Simulation summary

Task: estimate the r2SCAN+U result for Al1 O16 Sr8 V3 (C2/m).
Answer: average volume per atom 13.0 Å³/atom

Q: What does r2SCAN+rVV10 give for PuO2(SO4) (C2/c)?
A: The heat of formation is -2.12 eV/atom.